Computed values

Task: estimate the DFT (r2SCAN) result for Ga<sub>2</sub>CaS<sub>3</sub>Se (space group P1).
Answer: lowest q = 0 optical phonon frequency ν<sub>opt</sub> (minus sign if imaginary) 86.12 cm-1, mean clamped-ion dielectric constant 5.074 and direction-averaged n(0) 2.253

Task: estimate the CHGNet 0.3.0 (machine-learned potential) result for L21 InCu<sub>2</sub>Sc (ε<sub>biax</sub> = +2% in the (001) plane, all other strains zero).
Answer: lowest q = 0 optical phonon frequency ν<sub>opt</sub> (minus sign if imaginary) 29.53 cm-1

Task: estimate the HISS result for AlMoTi<sub>2</sub>N<sub>2</sub> (space group Imm2).
Answer: lowest q = 0 optical phonon frequency ν<sub>opt</sub> (minus sign if imaginary) 154.3 cm-1

Task: estimate the DFT (PBEsol) result for AuGePSe (space group R3m).
Answer: lowest q = 0 optical phonon frequency ν<sub>opt</sub> (minus sign if imaginary) 24.65 cm-1

Q: What does rVV10 give for SnI<sub>3</sub> (space group C2/m)?
A: The lowest q = 0 optical phonon frequency ν<sub>opt</sub> (minus sign if imaginary) is 18.64 cm-1.

Task: estimate the MACE-MPA-0 (machine-learned potential) result for Al<sub>3</sub>RhRu<sub>3</sub>Mo (space group Amm2).
Answer: lowest q = 0 optical phonon frequency ν<sub>opt</sub> (minus sign if imaginary) 104.3 cm-1

Q: What does DFT (r2SCAN) give for Pb<sub>3</sub>Ca<sub>2</sub>O<sub>8</sub> (space group C2/m) (pressurized to 15 GPa)?
A: The lowest q = 0 optical phonon frequency ν<sub>opt</sub> (minus sign if imaginary) is 65.38 cm-1, the mean clamped-ion dielectric constant is 4.156 and the direction-averaged n(0) is 2.039.

Task: estimate the DFT (PBEsol) result for Zr2Pt2S2Te5Se (space group Cm).
Answer: lowest q = 0 optical phonon frequency ν<sub>opt</sub> (minus sign if imaginary) 56.06 cm-1

Task: estimate the DFT (PBEsol) result for Al<sub>3</sub>NiW<sub>2</sub> (space group R-3m).
Answer: lowest q = 0 optical phonon frequency ν<sub>opt</sub> (minus sign if imaginary) 117.6 cm-1

Task: estimate the DFT (r2SCAN) result for MgSO<sub>4</sub> (space group I-4) (ε_[001] = +1%, uniaxial).
Answer: lowest q = 0 optical phonon frequency ν<sub>opt</sub> (minus sign if imaginary) 88.25 cm-1

Task: estimate the DFT (PBEsol) result for Pb<sub>2</sub>ZnBr<sub>5</sub>Cl (space group Cm).
Answer: lowest q = 0 optical phonon frequency ν<sub>opt</sub> (minus sign if imaginary) 30.72 cm-1, mean clamped-ion dielectric constant 4.926 and direction-averaged n(0) 2.219

Task: estimate the DFT (PBEsol) result for HfFe<sub>4</sub>Si<sub>3</sub> (space group P4/mmm).
Answer: lowest q = 0 optical phonon frequency ν<sub>opt</sub> (minus sign if imaginary) 178.8 cm-1

Q: What does SevenNet-0+D3(BJ) (machine-learned potential) give for Ga<sub>2</sub>BaO<sub>4</sub> (space group P2<sub>1</sub>)?
A: The lowest q = 0 optical phonon frequency ν<sub>opt</sub> (minus sign if imaginary) is 50.06 cm-1.

Task: estimate the MACE-MPA-0+D3(BJ) (machine-learned potential) result for GaYO<sub>3</sub> (space group Pcca).
Answer: lowest q = 0 optical phonon frequency ν<sub>opt</sub> (minus sign if imaginary) -47.18 cm-1

Q: What does hybrid DFT (HSE06) give for L21 AlNi<sub>2</sub>Mn?
A: The lowest q = 0 optical phonon frequency ν<sub>opt</sub> (minus sign if imaginary) is 222.9 cm-1.

Task: estimate the hybrid DFT (HSE06) result for IrSi (space group P4/nmm).
Answer: lowest q = 0 optical phonon frequency ν<sub>opt</sub> (minus sign if imaginary) 92.15 cm-1

Task: estimate the DFT (PBEsol) result for monoclinic WO<sub>3</sub> (space group P2<sub>1</sub>/c) (ε_[100] = -3%, uniaxial).
Answer: lowest q = 0 optical phonon frequency ν<sub>opt</sub> (minus sign if imaginary) 33.74 cm-1

Task: estimate the PET-OMat-S (machine-learned potential) result for Ag<sub>2</sub>BC<sub>2</sub> (space group I4/mmm) (at the lattice parameters of Mg<sub>2</sub>BC<sub>2</sub>).
Answer: lowest q = 0 optical phonon frequency ν<sub>opt</sub> (minus sign if imaginary) 60.23 cm-1

Task: estimate the DFT (r2SCAN) result for NiCoW<sub>2</sub> (space group Pmm2).
Answer: lowest q = 0 optical phonon frequency ν<sub>opt</sub> (minus sign if imaginary) 65.65 cm-1

Q: What does DFT (r2SCAN) give for AlGaPAs (space group R3m)?
A: The lowest q = 0 optical phonon frequency ν<sub>opt</sub> (minus sign if imaginary) is 78.28 cm-1.

Task: estimate the DFT (PBEsol) result for Ba3P2O2Se6 (space group P-3m1) (+1.5% biaxial strain in the (0001) plane).
Answer: lowest q = 0 optical phonon frequency ν<sub>opt</sub> (minus sign if imaginary) -40.74 cm-1

Task: estimate the rVV10 result for K2YO6I (space group Fm-3m).
Answer: lowest q = 0 optical phonon frequency ν<sub>opt</sub> (minus sign if imaginary) 77.51 cm-1

Task: estimate the hybrid DFT (HSE06) result for ZrCoGe2 (space group P4/nmm).
Answer: lowest q = 0 optical phonon frequency ν<sub>opt</sub> (minus sign if imaginary) 101.9 cm-1

Q: What does DFT (r2SCAN) give for Ir<sub>2</sub>RhSc (space group P4/mmm)?
A: The lowest q = 0 optical phonon frequency ν<sub>opt</sub> (minus sign if imaginary) is 119.1 cm-1.

Q: What does HSE06+D3(BJ) give for sudovikovite (PtSe<sub>2</sub>) (ε_[11-20] = +0.5%, uniaxial) (remark: doubtful: it relaxed to a cell whose proportions differ from the given one's by over 8%)?
A: The lowest q = 0 optical phonon frequency ν<sub>opt</sub> (minus sign if imaginary) is 187.4 cm-1.

Task: estimate the hybrid DFT (HSE06) result for AcNaSbH (space group P-6m2).
Answer: lowest q = 0 optical phonon frequency ν<sub>opt</sub> (minus sign if imaginary) 69.29 cm-1

Task: estimate the SevenNet-0 (machine-learned potential) result for Ca<sub>2</sub>SrBaSb<sub>2</sub>O (space group I4mm) (ε<sub>biax</sub> = -3.6% in the (001) plane).
Answer: lowest q = 0 optical phonon frequency ν<sub>opt</sub> (minus sign if imaginary) 48.65 cm-1

Task: estimate the DFT (PBEsol) result for Ga5AlP2As4 (space group R3) (+3.6% uniaxial strain along [1-100], other dimensions held).
Answer: lowest q = 0 optical phonon frequency ν<sub>opt</sub> (minus sign if imaginary) 61.68 cm-1

Q: What does DFT (PBEsol) give for SrCO<sub>3</sub> (space group R3m) (ε_[0001] = -0.75%, uniaxial)?
A: The lowest q = 0 optical phonon frequency ν<sub>opt</sub> (minus sign if imaginary) is 126.1 cm-1.

Task: estimate the DFT (PBEsol) result for HfBaN<sub>2</sub> (space group I-42d).
Answer: lowest q = 0 optical phonon frequency ν<sub>opt</sub> (minus sign if imaginary) 91.29 cm-1, mean clamped-ion dielectric constant 6.571, direction-averaged n(0) 2.563 and optical anisotropy Δn (n<sub>e</sub> − n<sub>o</sub>) -0.122

Q: What does rev-vdW-DF2 give for PbBr3 (space group C2/m)?
A: The lowest q = 0 optical phonon frequency ν<sub>opt</sub> (minus sign if imaginary) is 25.01 cm-1.

Task: estimate the DFT (PBEsol) result for PdPt<sub>3</sub> (space group I4/mmm) (ε<sub>biax</sub> = -1.5% in the (001) plane).
Answer: lowest q = 0 optical phonon frequency ν<sub>opt</sub> (minus sign if imaginary) 108.5 cm-1